Computed values

| Formula | System | Method | Remark | Result |
|---|---|---|---|---|
| reaction Ir(C2H4)2(Cp)* → Ir(C2H4)(Cp)* + C2H4* on Ir(111) precovered with 1.2 (Cp) per nm² | cell cross-section 1.61 nm^2 | RPBE//rev-vdW-DF2 | no saddle was found on the path | energy of the proposed path's top relative to the gas-phase reactant 2.14 eV |
| splitting of surface-bound AlCl3 into surface-bound AlCl2 and Cl on the Al/Co-terminated (110) face of CoAl already carrying 17.6 adsorbed cobalt atoms per square nanometer | cell cross-section 0.91 nm^2 | rev-vdW-DF2 | this method missed its lab check on clean surfaces' barriers; no saddle was found on the path; further bonds break past the saddle | energy of the proposed path's top relative to the gas-phase reactant -2.00 eV |
| dissociation of adsorbed O3 into adsorbed O2 and O on Cl-precovered Rh(211) (5.6 Cl atoms per nm²) | cell cross-section 1.07 nm^2 | r²SCAN+rVV10//rev-vdW-DF2 | the same calculation in rev-vdW-DF2 missed its lab check on clean surfaces' barriers; no saddle, as the path falls straight to the products; the slab's lower magnetic state isn't used; a reactant or product has no intact minimum | energy of the proposed path's top relative to the gas-phase reactant -3.09 eV |
| the reaction Si2H6* → 2 SiH3* on Mo(110) precovered with 7.1 F per nm² | 1.12 nm² cell | rev-vdW-DF2 | this method missed its lab check on clean surfaces' barriers; the layer rearranges into a higher form than its reference, and a lower one may exist; no saddle, and the path may rise further | energy of the proposed path's top relative to the gas-phase reactant -3.24 eV |
| the reaction Co(CH2CHCH2)(CO)3* → Co(CH2CHCH2)(CO)2* + CO* on Co/Si-terminated CoSi(100) precovered with 20.5 Co per nm² | 1.56 nm² cell | rev-vdW-DF2 | this method missed its lab check on clean surfaces' barriers; the barrier may be far too high, as the top wasn't joined to the reactant; no saddle, as the path falls straight to the products | energy of the proposed path's top relative to the gas-phase reactant -3.72 eV |
| the reaction RuOF4* → RuF4* + O* on Ru(0001) precovered with 11.8 Si per nm² | 1.02 nm² cell | optB88-vdW//rev-vdW-DF2 | the same calculation in rev-vdW-DF2 missed its lab check on clean surfaces' barriers; the layer has a lower arrangement that the search missed; the surface itself rearranges; no saddle was found on the path; further bonds break past the saddle | energy of the proposed path's top relative to the gas-phase reactant -7.01 eV; energy of the proposed path's top less that on the clean surface, both relative to the gas -2.37 eV |